Computed values

Formula & Symmetry & System & Method & Remark & Result \\
\hline
Ti5NiGa4 intermetallic & P4/mmm & (110) slab, film 7.8 angstroms in thickness & HISS & doubtful & average DOS within approximately ±0.2 eV of the Fermi level 0.607 states/eV per atom \\
IrCo5Ni intermetallic & I4mm & (100) slab, film 6.3 angstroms in thickness & DFT-r2SCAN & - & average DOS within approximately ±0.2 eV of the Fermi level 0.931 states/eV per atom; spin polarization near the Fermi level -54.64 %; maximum local spin moment 2.124 μ_B \\
Mg4IrRh3 & R-3m & (10-10) surface, 5.0 Å film & DFT-HSE06 & - & average DOS within approximately ±0.2 eV of the Fermi level 0.466 states/eV per atom \\
Ca5Pt2 intermetallic & C2/c & (001) slab, film 11.2 angstroms in thickness & DFT-PBEsol & - & average DOS within approximately ±0.2 eV of the Fermi level 0.492 states/eV per atom \\
Ba4CaAg intermetallic & P4/mmm & (110) slab, film 8.7 angstroms in thickness & DFT-PBEsol & - & average DOS within approximately ±0.2 eV of the Fermi level 1.431 states/eV per atom \\
Co3PdNi6 & P21/m & (010) surface, 3.5 Å film & DFT-HSE06 & - & average DOS within approximately ±0.2 eV of the Fermi level 0.248 states/eV per atom; spin polarization near the Fermi level 6.06 %; maximum local spin moment 2.283 μ_B \\
Ba3Ag2Sn2 intermetallic & - & (001)-oriented film, ~8 Å thick, indexed on the ordered crystal's axes, outermost Sn replaced by Pb & DFT-PBEsol & - & average DOS within approximately ±0.2 eV of the Fermi level 1.033 states/eV per atom \\
YZrBi & P4/nmm & (100) surface, 4.3 Å film & DFT-r2SCAN & - & average DOS within approximately ±0.2 eV of the Fermi level 1.429 states/eV per atom \\
CaScBi2 & R-3m & (10-10) surface, 12.2 Å film & DFT-PBEsol & doubtful & average DOS within approximately ±0.2 eV of the Fermi level 0.426 states/eV per atom \\
AgSn & I4/m & (101) surface, 8.9 Å film & HSE12s & - & average DOS within approximately ±0.2 eV of the Fermi level 0.329 states/eV per atom \\
lanthanum iron germanide (La2FeGe4) & Amm2 & - & DFT-r2SCAN & - & average DOS within approximately ±0.2 eV of the Fermi level 0.411 states/eV per atom; spin polarization near the Fermi level -21.75 %; maximum local spin moment 2.440 μ_B \\
magnesium hafnium carbide (MgHf2C) & R-3m & (11-20) slab, film 8.1 angstroms in thickness & DFT-HSE06 & - & average DOS within approximately ±0.2 eV of the Fermi level 0.652 states/eV per atom \\
magnesium palladium fluoride (MgPdF4) & Cmmm & (010) slab, film 10.0 angstroms in thickness & HISS & - & average DOS within approximately ±0.2 eV of the Fermi level 0.273 states/eV per atom \\
Ir3B2 & Fdd2 & - & BEEF-vdW & - & average DOS within approximately ±0.2 eV of the Fermi level 0.575 states/eV per atom \\
Hf4RuRh3 intermetallic & I4/mmm & (100) slab, film 9.0 angstroms in thickness & DFT-HSE06 & - & average DOS within approximately ±0.2 eV of the Fermi level 0.429 states/eV per atom \\
Ca2LaCu & P4mm & (110) surface, 10.2 Å film & vdW-DF3-opt1 & - & average DOS within approximately ±0.2 eV of the Fermi level 1.261 states/eV per atom \\
Ti2Ru3Ga & P-3m1 & (10-10) surface, 7.4 Å film & DFT-HSE06 & - & average DOS within approximately ±0.2 eV of the Fermi level 0.343 states/eV per atom \\
BaSr2Ca3 & P4/mmm & (110) surface, 13.0 Å film & DFT-PBEsol & doubtful & average DOS within approximately ±0.2 eV of the Fermi level 1.477 states/eV per atom \\
TaNbMoCr & F-43m & (110) surface, 6.6 Å film & DFT-r2SCAN & - & average DOS within approximately ±0.2 eV of the Fermi level 1.025 states/eV per atom; spin polarization near the Fermi level -3.92 %; maximum local spin moment 3.337 μ_B \\
Ru2BiO6 & P-31m & (11-20) surface, 5.2 Å film & DFT-r2SCAN & - & average DOS within approximately ±0.2 eV of the Fermi level 0.574 states/eV per atom \\
Hf2Al intermetallic & I4/mcm & (100) slab, film 16.9 angstroms in thickness & DFT-HSE06 & - & average DOS within approximately ±0.2 eV of the Fermi level 0.598 states/eV per atom \\
ScAuAg intermetallic & P4/nmm & (100) slab, film 8.8 angstroms in thickness & DFT-r2SCAN & - & average DOS within approximately ±0.2 eV of the Fermi level 0.544 states/eV per atom \\
nickel tin telluride (Ni2SnTe2) & P6_3/mmc & 2D slab, 2L & r²SCAN+D3(BJ) & - & average DOS within approximately ±0.2 eV of the Fermi level 0.586 states/eV per atom \\
Ni5GeAs2 & Immm & - & vdW-DF3-opt2 & - & average DOS within approximately ±0.2 eV of the Fermi level 0.679 states/eV per atom \\